Computed values

formula & symmetry & case & functional & remark & calculated band gap [eV] & expt. \\
\hline
Cs₃TeO₄Cl & P4̄3m, cubic & - & hybrid DFT (HSE06) & - & 4.9 & - \\
SnPdPt₂ & P4/mmm, tetragonal & - & HSE03 & - & 0.0 & - \\
CsSbS₂ & R3m, rhombohedral & - & hybrid DFT (HSE06) & - & 1.3 & - \\
B-V₂O₅ & - & - & DFT (r2SCAN) & - & 1.6 & V2O5 (Pmmn): band gap = 2.34 eV \\
BeS & P3̄m1, trigonal & in the unit cell of BeSe & DFT (LDA) & - & 3.4 & unstrained BeS (F-43m): band gap = 5.5 eV \\
CrMn2Ni & Fm-3m & - & OFR2 & doubtful & 0.0 & - \\
Sn3Ge3S2Se2Te2 & Cm & - & hybrid DFT (HSE06) & doubtful: it relaxed to a cell whose proportions differ from the given one's by over 8% & 0.8 & - \\
Sn₂ZrY₃ & P4̄m2, tetragonal & in the unit cell of Sc₃ZrSn₂ & hybrid DFT (HSE06) & - & 0.0 & - \\